{"compound": "MoSi₇C₈", "space_group": "I4̄m2, #119", "system": "Bi substitutional on Si (site 2 of 2), 1 in 14", "method": "PBEsol+SOC", "D(E) averaged from about 0.4 eV below to about 0.4 eV above E_F [states/eV per atom]": 0.313, "cell spin magnetic moment [μB]": 0.032, "maximum local spin moment [μB]": 0.016}
{"compound": "U₂CuAuSn₂", "space_group": "P6̄m2, #187", "method": "r²SCAN", "D(E) averaged from about 0.4 eV below to about 0.4 eV above E_F [states/eV per atom]": 0.881, "spin polarisation in the vicinity of the Fermi level [%]": 43.86, "maximum local spin moment [μB]": 2.451}